PBEsol gives Al substituting for B in tetragonal Fe2B (I4/mcm) (1 in 8) a substitutional energy of 2.4 eV. PBEsol predicts that Zn substituting for Ga (site 1 of 4) in La2AgGa10 (C2/m) (1 in 40) has a D(E) averaged from about 0.4 eV below to about 0.4 eV above EF of 0.297 states/eV per atom.